DFT results

With RPBE, we obtain for the coincidence interface of Al3Sc(111) with N-terminated WC-type TaN(0001) (1:4 coincidence cell, rotation angle 0°, TaN strained by -1.6% and -1.6%) (remark: not checked against measurements; an idealized interface) a work of cleaving inside the Al3Sc, leaving its interfacial layer attached of 2.15 J/m².
Calculations on interstitial H in a stack of orthorhombic Hf0.5Zr0.5O2 between W(001) electrodes (3.0 Å inside the electrode from interface 1, 7.5×10¹³ per cm²) with DFT (PBEsol) (remark: one site in one model; not checked against measurements) yield a formation energy at the electrode's Fermi level (against H2 molecules) of 0.40 eV.
With transition-state theory on HSE06-D3(BJ)//r²SCAN+rVV10, we obtain for the etch step (*Si)2(*SiCl)SiCl + H2O(g) → (*Si)2SiCl(OH) + *SiHCl (H2O breaking the Si-Si dimer bond) on Cl-terminated Si(100)-(2×1) (one Cl per dimer atom) (cell area 1.18 nm²) (remark: r2SCAN+rVV10 missed its lab check on barriers) a log10 of the rate of crossing the barrier in s⁻¹ (from the gas at 1 Torr, per free site, 25 °C) of -18.2, a log10 of the rate of crossing the barrier in s⁻¹ (from the gas at 1 Torr, per free site, 250 °C) of -9.5 and a log10 of the rate of crossing the barrier in s⁻¹ (from the gas at 1 Torr, per free site, 600 °C) of -4.7.
Calculations on a freestanding (100)-oriented ZrO2 thin film 6 cation layers thick, cut from the ferroelectric orthorhombic Pca2_1 phase (c as the polar axis, biaxial strain of -1.5%, no adsorbates) with one-shot HSE06 on r²SCAN+rVV10 orbitals and geometries (remark: this method missed its lab check; the k-mesh can miss a band edge) yield an ionisation energy (from the bulk band edge, mean of both faces) of 8.64 eV.